Task: estimate the GGA-PBE result for rhombohedral Sb in R-3m (+1% biaxial strain in the (0001) plane).
Answer: lowest Γ-point phonon frequency excluding acoustic modes (imaginary reported as negative) 94.60 1/cm

Q: What does Tersoff (force field) give for ordered Si0.5Ge0.5 in Pmma (ε_[001] = +1.2%, uniaxial)?
A: The lowest Γ-point phonon frequency excluding acoustic modes (imaginary reported as negative) is 181.6 1/cm.

Q: What does PBE+D3 give for GaCaSiH in P3m1 (lattice fixed to that of CaGaGeH)?
A: The lowest Γ-point phonon frequency excluding acoustic modes (imaginary reported as negative) is 138.0 1/cm.

Task: estimate the GGA-PBEsol result for ordered Hf0.5Ti0.5B2 in P6/mmm (uniaxially strained by +3.6% along [0001], zero transverse strain).
Answer: lowest Γ-point phonon frequency excluding acoustic modes (imaginary reported as negative) 210.4 1/cm

Task: estimate the MACE-MPA-0 (machine-learned potential) result for NbTaCN in Pmm2.
Answer: lowest Γ-point phonon frequency excluding acoustic modes (imaginary reported as negative) 68.01 1/cm

Task: estimate the GGA-PBEsol result for titanium nitride fluoride in F-43m.
Answer: lowest Γ-point phonon frequency excluding acoustic modes (imaginary reported as negative) 174.0 1/cm, mean high-frequency relative permittivity 10.75, static refractive index n(0) averaged over directions 3.278 and refractive index difference ne − no 0.000

Task: estimate the GGA-PBEsol result for InAl2Sc3N6 in C2/m.
Answer: lowest Γ-point phonon frequency excluding acoustic modes (imaginary reported as negative) -144.7 1/cm

Q: What does r²SCAN give for cadmium metastannate in R32 (+3% isotropic strain within the (0001) plane)?
A: The lowest Γ-point phonon frequency excluding acoustic modes (imaginary reported as negative) is 73.49 1/cm.